First-principles data

Calculations on a (110) slab of B2 LiTl (7.2 Å thick film) with PBEsol yield a surface energy of 0.56 J/m².